Formula; Symmetry; Case; Functional; Remark; Result
rhombohedral TlBiS₂; #166; Tl antisite on the Bi site, in the growth limit that most favours this defect; r2SCAN+rVV10 with HSE06 band edges; further charges may be stable; defect formation enthalpy with the Fermi energy at midgap 0.13 eV
NiRe2O8; C2/m; (001) surface, ending in O over Re; r2SCAN+U+rVV10; -; "cleavage energy 29.3 meV/Å²; average surface stress (f_xx + f_yy)/2 (positive in tension) 0.2 N/m"
monoclinic AgCr₅S₈; #11; (001) surface, terminated by Ag over 2 S; r²SCAN; -; surface relaxation Δz of the outer Ag atoms (relative to the slab center, outward positive) -0.17 Å
Pt5Al3; Pbam; (010) surface, ending in Pt over Al; r²SCAN; -; work function φ 4.83 eV
monoclinic AuIn₂; #11; (100) surface, terminated by In over In and Au; r²SCAN; -; surface energy per unit area 0.50 J m-2
La6Ti3O5Se9; C2/m; (100) surface, ending in half a plane of Se over Se and La and, on the other side, ending in half a plane of Se over LaSe2; r²SCAN; -; "average surface energy of the two slab faces 0.69 J m-2; azimuthally averaged mean surface stress (tensile > 0) 0.3 N/m"
Sr4SnO6; R-3c; (02-21) surface, ending in O over Sr2O (out of Sr2O2) and O and, on the other side, ending in O (out of Sr2O2) over O and Sr; r²SCAN; -; "average surface energy of the two slab faces 1.16 J m-2; energy of occupied surface states above the valence band maximum 0.64 eV; onset of empty surface states below the bulk CB edge 0.63 eV; azimuthally averaged mean surface stress (tensile > 0) 0.4 N/m"
tetragonal ordered In₀.₅Al₀.₅Sb; #122; (101) surface, terminated by a half-occupied layer of Sb over In, from the bulk band edges; r2SCAN+rVV10; -; conduction band minimum below the vacuum level 3.65 eV